Calculated properties

ordered SnS1.5Te0.5 [Ima2, orthorhombic], neutral O interstitial, 24-atom cell, μi = μi(pure element)
functional: GGA-PBEsol
E_form: -1.48 eV

Si6Ge5Sn [P3m1], neutral Si vacancy (site 4 of 6), 36-atom cell, from the pure elements
functional: GGA-PBEsol
remark: doubtful: it includes the strain energy of another functional's geometry
E_form: 2.29 eV

In2Ga3As5 [Cm], neutral As vacancy (site 2 of 5), 30-atom cell, from the pure elements
functional: GGA-PBE
remark: doubtful
E_form: 1.83 eV

ordered In0.75Ga0.25P [P-43m, cubic], neutral O interstitial, 32-atom cell, μi = μi(pure element)
functional: r²SCAN
E_form: -1.58 eV